Computed values

lithium lead magnesium oxide Li<sub>2</sub>PbMgO<sub>4</sub> [I-4m2, tetragonal] / r²SCAN / ε<sub>elec</sub> from r2SCAN 4.48
Hf6CN5 [C2/m] / phonons alone in r2SCAN, at 300 K / mean free path of conduction electrons at room temperature with the r2SCAN meta-GGA 6.7 nm
CdZn4S5 [R3m] / Boltzmann transport with scattering in proportion to the density of states (r2SCAN's bands fitted to HSE06's, with spin-orbit coupling) / S (p-type, 10²¹ cm⁻³, 600 K, 1/τ ∝ DOS) 40 μV K⁻¹
Ti<sub>2</sub>SiAsTe<sub>2</sub> [P-4m2, tetragonal], gap: HSE06, wavelength: 193, period: 100, width: 30, height: 150 / r2SCAN+rVV10, with independent particles / index of refraction of the film at 193 nm 1.57 / film extinction coefficient at 193 nm 2.07
La4ON2 [R-3m] / rev-vdW-DF2 / net magnetization 0.00 μB per atom
Zr<sub>8</sub>C<sub>3</sub>O<sub>2</sub> [R-3m, rhombohedral], (0001) face / r²SCAN / γ<sub>surf</sub> 1.74 J/m²
Cu<sub>2</sub>ZnSiSe<sub>2</sub>S<sub>2</sub> [C2, monoclinic] / HSE / net magnetization 0.00 μB per atom
CuHg2AlTe4 [Pmn21] / r2SCAN+rVV10 with the gap of HSE06, with independent particles / film extinction coefficient at 365 nm 1.54 / index of refraction of the film at 365 nm 3.07
samarium oxychloride [P4/nmm, tetragonal], (001) face / r²SCAN / γ<sub>surf</sub> 0.24 J/m²
Sr3Lu4O9 [R32] / G0W0@r2SCAN / calculated smallest direct gap from G₀W₀, neglecting the electron–hole interaction 5.19 eV
Zn<sub>5</sub>Te<sub>4</sub>Se [I-4, tetragonal] / r²SCAN / G-modulus 26 GPa / Young's modulus of elasticity 67 GPa
defect chalcopyrite zinc indium telluride / a fit to the RPA's screening (on r2SCAN's bands) / reciprocal screening length 1.13 Å⁻¹